Simulation summary

| compound | symmetry | system | theory | result |
|---|---|---|---|---|
| PdNbTa | No. 129 | - | AM05 | enthalpy of formation -0.27 eV/atom |
| Sn2AlMgBa | No. 119 | +1.5% shear strain between [001] and [100] | TPSS | mean density of states in a window of roughly ±0.2 eV centred on E_F 0.397 states/eV per atom |